Simulation summary

Crystal; Space group; Case; Functional; Result
orthorhombic WMoN; Imma, #74; (1 1 0) slab, 7.5-Å-thick slab; MACE-MPA-0 (machine-learned potential); surface energy σ 2.35 J/m²
B1 aluminum monophosphide; -; -; GGA-PBEsol; average volume per atom 16.0 Å³/atom